Simulation summary

Calculations on atomic Ir adsorbed on Al/Ir-terminated IrAl(110) precovered with 5.9 Al(CH3) per nm² (1.02 nm² of surface per periodic cell) with RPBE//rev-vdW-DF2 (remark: the same calculation in rev-vdW-DF2 missed its lab check on clean surfaces) yield a ΔE_form vs. Ir(s) of -0.22 eV and a change in adsorption energy relative to the clean surface (positive = weaker binding) of -1.75 eV. With RPBE//rev-vdW-DF2, we obtain for the surface reaction AlHCl_ads → AlCl_ads + H_ads on RuAl(110), Al/Ru termination (remark: this method puts whole depositions too far uphill) a ΔEr (each adsorbed species calculated separately) of 0.09 eV. Calculations on the reaction Ni(cyclo[CCHCHCHCH])* → Ni* + cyclo[CCHCHCHCH]* on Al-terminated NiAl(100) with optB88-vdW//rev-vdW-DF2 (remark: this method puts whole depositions too far uphill) yield a ΔEr (each adsorbed species calculated separately) of 0.04 eV. Calculations on the La–C complex (La_{Zr}–C_{O}) in baddeleyite (ZrO2) (defect charge -1, O site with CN = 4, host d(O–Zr) = 2.15–2.27 Å) with r²SCAN (remark: such values missed their lab check, which had only other elements) yield an initial-state Zr 3d core-level binding-energy shift relative to the perfect crystal (single atom 2.6 Å from the defect center, lower value of the 2 inequivalent sites at that distance) of -1.03 eV, a Zr 3d BE shift vs. defect-free bulk in the initial-state approximation (single atom 2.6 Å from the defect centre, higher-valued of 2 environments at this distance) of -0.92 eV and an initial-state shift in Zr 3d core-electron binding energy (ΔCEBE) from its perfect-crystal value, for a single atom 2.9 Å from the defect center of -0.30 eV. With r²SCAN+rVV10, we obtain for a t-HfO2 (001) slab in vacuum (P42/nmc, 6 cation layers) (hkl in the 3.6 × 3.6 × 5.2 Å cell setting, 1 NH3/25 Å² adsorbed on each face) (remark: not checked against measurements; the film left that phase as it relaxed, and what it became depends on the search) a mean metal–ligand bond length of surface NH3 species attached to 1 metal centre of 2.34 angstrom and an avg. NH3 Bader charge (at the surface, bound to 1 cation) of 0.06 e. With r²SCAN, we obtain for Rh diffusing by the vacancy mechanism in Al [Fm-3m] (Al-site substitutional–vacancy pair, vacancy also on the Al site) a μ(Rh) at the transition state of 0 Bohr magnetons, a relaxation volume at the saddle point of -4.3 Å³ and a nearest rhodium-aluminum distance at the transition state of 2.41 angstrom. With HSE06, we obtain for the F–Al complex (F_{O}–Al_{Si}) in zircon-type ZrSiO4 (charge -1, spin 1/2, about Cs symmetry, nucleus: O with 1 Si at 1.61 Å and 2 Zr at 2.16 to 2.19 Å, 2.16 Å from the atom with the most spin) (remark: the sign means little, as η is near 1) a ¹⁷O quadrupolar coupling constant CQ of -2.81 MHz and a quadrupolar asymmetry parameter ηQ of 0.95. Calculations on perovskite-type SrTiO3 in which sodium replaces 1 of the strontium atoms and niobium replaces 1 of the titanium atoms in 8 formula units (SG Cm, 1 SQS, stress = 0, pseudocubic a ≤ b ≤ c) with PBEsol on r²SCAN+rVV10 geometries (remark: not checked against measurements) yield a mean Born effective charge Z*aa of O of -3.12 e, a mean O BEC along b of -3.15 e and a ⟨Z*cc⟩ of O of -3.15 e. Calculations on interstitial Ir in OH-containing a-SiO2 at one OH group per six Si (q = +3, midgap Fermi level, mean over the most stable site in each supercell) with r²SCAN+rVV10 on r²SCAN geometries (remark: not checked against measurements; the glass is a bond-switching model) yield a solution energy referenced to bulk Ir of 10.47 eV and a solution energy relative to an isolated Ir atom of 2.89 eV. With PBE0-D3(BJ) on r²SCAN+rVV10 geometries, we obtain for the reaction Ge-Se + HF → Ge-F + H-Se of one molecule with one Ge-Se bond in GeSe with an amorphous structure (a single typical 2.4 Å bond between the attacked Ge (bound to 4 Se) and the leaving Se (bound to 2 Ge, bond angle 98°)) (remark: the same calculation in r2SCAN+rVV10 missed its lab check on reaction energies; a learned potential made the glass) a reaction energy relative to the gas-phase molecule and the pristine glass (negative = exothermic) of 0.79 eV. Calculations on an O atom (bonded to 2 In and 1 Ga; 3.20 Å from the defect) at interstitial H (charge +1; as a hydroxyl; nearest metals In at 2.5 Å, In at 2.6 Å, In at 2.8 Å, Ga at 2.9 Å and In at 3.0 Å) in amorphous oxide of In and Ga in the atomic ratio 2:1 with r²SCAN (remark: such values missed their lab check; a learned potential made the glass; includes a lasting rearrangement of the glass) yield a ¹⁷O C_Q of 3.50 MHz and a ηQ of 0.63. With r²SCAN, we obtain for an additional H atom in a-W36Si14N50 (in one cell, at the most stable site, with nearby atoms N 1.03, Si 2.31, W 2.59 Å away) (remark: a learned potential made the glass) an ω_min of the three H vibrational modes in the frozen-host approximation of 501 cm^-1, a rigid-host ν_vib(H) for the middle of the three modes of 1044 cm^-1 and an ω_max of the three H vibrational modes in the frozen-host approximation of 3279 cm^-1. With r²SCAN on r²SCAN+rVV10 geometries, we obtain for a surface Ru atom (bonded to 9 Ru, and to C of the adsorbate; 1.2 Å below the adsorbate-free surface's top heavy atom) beside the adsorbed product of the step InMe3 → InMe2* + Me* on O-precovered Ru(0001) (0.25 ML, hcp sites, 2×2) (0.99 nm⁻² coverage) (remark: the product may have lower forms) a Bader effective charge of ruthenium in the ground state of 0.13 e and a Bader atomic charge q(Ru) in the core-hole final state, hole charge counted of -0.20 e. With rev-vdW-DF2, we obtain for CC(O)CHC(CF2)O* → CCCHC(CF2)O* + O* on Al/Cu-terminated θ-CuAl2(101) (remark: not checked against measurements) a ΔEr (each adsorbed species calculated separately) of -1.09 eV. With r²SCAN+rVV10//rev-vdW-DF2, we obtain for the dissociation of adsorbed SiF3CH3 to adsorbed CH3 and SiF3 on Si-terminated HfSi(210) (lattice constants b < c < a) (remark: not checked against measurements) a ΔEr (each adsorbed species calculated separately) of 0.28 eV. With PBE0-D3(BJ)//ωB97X-D3(BJ), we obtain for the gas-phase dissociative electron attachment e⁻ + Nb(SiMe3)Cl4 → Nb(SiMe3)Cl3 + Cl⁻ (remark: not checked against measurements) a minimum energy thermochemically required for the reaction at 0 K of -0.16 eV. With LAK with a full core hole on r²SCAN geometries, we obtain for an O atom (neighbours Zn at 1.97 Å (which has 4 O), In at 2.18 Å (5 O), In at 2.20 Å (6 O), In at 2.25 Å (6 O)) in amorphous mixed oxide of indium, gallium and zinc in the atomic proportions 5:1:3 (pristine, quenched model 5, 1 eV broadening, energies calibrated against the measured ZnO peak) (remark: not checked against measurements; a learned potential made the glass) an O K-edge absorption intensity at the top of peak 1 of 3 (as a cross section) of 0.88 Mb, an O K-edge absorption cross section at the 2nd of 3 peaks of 0.85 Mb and an O K-edge NEXAFS cross section at the 3rd of 3 maxima of 0.86 Mb. Calculations on an H atom (neighbours Zn at 1.67 Å (which has 3 O), In at 2.04 Å (5 O), In at 2.40 Å (5 O); nearest O at 2.69 and 2.75 Å) at an O vacancy holding one H (charge +1; as H on metal; the missing O was bonded to 2 In and 2 Zn; nearest metals Zn at 1.7 Å, In at 2.2 Å, In at 2.5 Å, Zn at 2.7 Å and Ga at 3.2 Å) in amorphous In-Ga-Zn oxide (In:Ga:Zn = 1:1:2) with r²SCAN (remark: such values missed their lab check, which had only other elements; a learned potential made the glass) yield a ²H quadrupolar coupling constant (C_Q) of 0.043 MHz and a ηQ of 0.23. With r²SCAN molecular dynamics, we obtain for the recoil ejection of WH from the surface of clean W(110) + 14.2 H/nm² (collective kick of the WH unit (shared ligands in) along the surface normal, outward, 10 W–W, 2 W–H and 2 H–W bonds to the surface, W at −1.10 Å relative to the highest atom, 0.85 nm² cell, 0 K, one 11.74 eV trajectory, departing species = kicked atoms with ligands that went along, minus any shed) a m_sph of the departing fragment at t = 164.26 fs of 4.42 Bohr magnetons, a m_sph of the departing fragment at t = 211.7 fs of 4.50 Bohr magnetons and a m_sph of the departing fragment at t = 263.62 fs of 4.54 Bohr magnetons. Calculations on the O–Be complex (O_{N}–Be_{B}) in zinc-blende BN (charge 0, atom: Be with 3 N at 1.63 Å and 1 O at 1.70 Å, part of the defect) with r²SCAN ΔSCF (remark: such values missed their lab check, which had only other elements; functionals differ on Be's initial-state shifts) yield an initial-state Be 1s binding-energy shift with respect to the Be_B defect with charge -1 of 1.47 eV and a final-state component of the Be 1s CLS (vs. Be_B with q = -1) of 0.10 eV. Calculations on the 14 non-hydroxyl O atoms (those within 4 Å of the defect) at interstitial H (charge -1; as a hydroxyl; nearest metals Ga at 2.4 Å, Ga at 2.5 Å, Ga at 2.5 Å, Ga at 2.7 Å and Ga at 2.8 Å) in amorphous oxide of In and Ga in the atomic ratio 1:5 with r²SCAN (remark: not checked against measurements; a learned potential made the glass; metals trap two of the electrons, and in HSE06 such forms are almost never as stable as charge +1; without the cell's charged background, about 0.2 eV higher per unit of positive charge) yield an average defect-induced change in the initial-state O 1s binding energy of the same atoms of -0.03 eV. Calculations on an extra Ta atom in amorphous Si3N4 (mean over cells' lowest sites) with r²SCAN (remark: not checked against measurements; a learned potential made the glass; the guest binds to a flaw of the glass in some cells; inside a band) yield an ε(4+/3+) − Ev of -0.20 eV. Calculations on the band of the antisymmetric C-H stretch of CH3 bonded to N (the lower in wavenumber of 2 such; 4 modes per cell) at the reacting site before the step N-Hf(NH2)(NMe2)2* + NH3 → N-Hf(NH2)2(NMe2)* + HNMe2 (earlier: Hf(NMe2)4 binds at N-H and loses NMe2 as HNMe2, then NH3 replaces the grafted group's NMe2 with NH2, releasing HNMe2) on β-Si3N4(0001) covered with NH2 (6.0 nm⁻²) and NH (6.0 nm⁻²) (cell covering 1.5 square nanometres) with PBEsol yield an avg. bond length (stretching bonds) of 1.115 angstrom. Calculations on interstitial As (As_{i}) in ordered Sc0.125Al0.875N [Cm] (ordered alloy, under the most favorable growth conditions for the defect, Δμ_As = 0 eV relative to the elemental phase) with r²SCAN with HSE06 band edges (remark: a lower state may be missing; not converged with the cell's size; not checked against measurements) yield a charge-state -1 formation energy (EF at the VB maximum) of 10.45 eV.